Simulation summary

trigonal WZrS₃Se (P3m1, trigonal), neutral W monovacancy, periodic cell with 24 atoms / r²SCAN+D3(BJ) / average outward relaxation of the first-neighbor shell around the defect 0.067 Å / maximum atomic displacement in the host lattice 0.152 Å
gallium(III) antimonide, (110) slab, ca. 9 Å thick, outermost antimony exchanged for arsenic / revPBE / calculated band gap 0.7 eV
monoclinic sodium indium cobalt oxide (Na₃In₂CoO₆) (C2/m, monoclinic), N atom occupying an O lattice site (6-fold site), 16.7% N doping / PBEsol / calculated max. energy gap near EF 0.325 eV / calculated HOMO-LUMO energy gap ΔEHL 0.000 eV
orthorhombic titanium niobium oxide (TiNbO₄) (Cmmm, orthorhombic), (010) face, film thickness 13.4 Å / LDA / near-Fermi-level density of states (DOS, window half-width ≈ 0.2 eV) 0.539 states/eV per atom
Ni2ZnGa (P4/mmm) / PBEsol / near-Fermi-level density of states (DOS, window half-width ≈ 0.2 eV) 0.527 states/eV per atom / mean Fermi velocity ⟨vF⟩ 5.304 10⁵ m/s / VRH shear modulus G 39.58 GPa / Hill Young's modulus EH 110.3 GPa / C11 180.4 GPa / C12 170.7 GPa
Zr2TaNb5N5 (Pmm2), Sb substituting for Nb (site 4 of 5), 1 in 10 / PET-MAD-S 1.6 (machine-learned potential) / substitution energy E_sub 4.3 eV
BSb, Ge substituting for B in a sheet, 1 in 16 / RPBE / total spin magnetic moment of the cell 1 μB / max. atomic spin moment ms 0.200 μB
monoclinic PbGe₂SiO₈ (C2, monoclinic), N atom occupying an O lattice site (site 4 of 4), 6.25% N doping / PBE / total spin magnetic moment of the cell 1 μB / max. atomic spin moment ms 0.687 μB